DFT results

crystal & symmetry & case & method & remark & electronic density of states near the Fermi level (within about 0.4 eV) [states/eV per atom] \\
\hline
Hf4SSe3Te4 & Pm, no. 6 & neutral Hf vacancy (site 2 of 4), periodic cell with 24 atoms & SCAN+rVV10 & doubtful: the cell, or its vacuum, may be too small for this result & 0.308 \\
Sc2SnAs & R-3m, no. 166 & substitutional Ti impurity at the Sc site, sublattice concentration 1/14 & optB88-vdW & - & 0.440 \\
Sc3Zn9Al2 & C2/m, no. 12 & - & HSE06 & - & 0.334 \\
o-MAX TiMo2AlC2 & - & substitutional vanadium impurity at the Mo site, doped with 25% vanadium & rSCAN & - & 0.426 \\